Computed values

crystal	space group	case	method	remark	result
RuNiAu5Al	Pmm2	-	SG4	-	cell volume per atom 15.3 Å³ per atom
Pu2InGe	P4/mmm	-	BEEF-vdW	not the ground state	cell volume per atom 25.0 Å³ per atom
KScTe2	P63/mmc	-	SevenNet-0 (machine-learned potential)	-	heat of formation -1.30 eV/atom
BaNiS3	P6_3/mmc	-	PET-OMat-S (machine-learned potential)	-	cell volume per atom 21.9 Å³ per atom
YScTe4	C2	-	GGA-PBEsol	-	DOS near E_F (about ±0.4 eV) 0.367 states/eV per atom; relative energy E_rel (reference: C2/c ordering) -1.242 meV/atom
TaV7	I4/mmm	shear strain of +4.5% between the [001] and [100] directions	HSE	-	calculated E_g 0.00 eV
Zr2CoPtCu2In2	P-4m2	-	GGA-PBEsol	-	DOS near E_F (about ±0.2 eV) 0.685 states/eV per atom; spin polarization near E_F -5.53 %; Hill-averaged shear modulus G_H 46.37 GPa; isotropic Young's modulus in the Voigt–Reuss–Hill (VRH) scheme 126.5 GPa; second-order elastic constant C11 232.2 GPa; second-order elastic constant C12 87.60 GPa
K4ThSe4	C2/m	-	SCAN	-	m_e* 0.54 m0
Co4Pd	I4/mmm	-	MEAM (force field)	without LO-TO splitting	top zone-centre optical mode 294 cm⁻¹
dichromium carbide	I4/mcm	-	PBEsol+DMFT	-	max. long-lived d moment (PM state) 0.194 μB; max. d-shell μ_inst 1.881 μB; quasiparticle mass enhancement 1.243
Cd2InSbO6	R3	-	HSE	-	calculated E_g 2.40 eV
tungsten digermanide	I4/mmm	biaxial ε_∥ = +1.2%, (001) plane	MS0	-	cell volume per atom 15.1 Å³ per atom
TlHCl2	P2_1/m	-	rev-vdW-DF2	-	m_e* 0.58 m0
NaIn2LaP2	P-3m1	-	PET-OMAD-S (machine-learned potential)	-	heat of formation -0.36 eV/atom
WRuCu	I4mm	on the lattice of NbRuCu	r2SCAN+rVV10	-	magnetic moment per atom 0.25 Bohr magnetons per atom
CrAu2	Pnma	-	HSE	not the ground state	DOS near E_F (about ±0.4 eV) 0.305 states/eV per atom; spin polarization near E_F 15.45 %; largest on-site spin moment 4.146 μB